Computed values

Crystal & Symmetry & System & Method & Remark & Result \\
\hline
ordered In$_{0.5}$Ga$_{0.5}$S$_{0.5}$Se$_{0.5}$ & R3m & freestanding sheet, 1 layer & PBE+D3(BJ) & - & energy of cleavage 0.31 J/m^2 \\
ordered Sn$_{0.875}$Si$_{0.125}$ & P3m1 & neutral Sn vacancy (V$_{Sn}$) (site 6 of 7), 32-atom cell, Si-rich & PW91 & doubtful & ΔE$_{f}$ 1.55 eV \\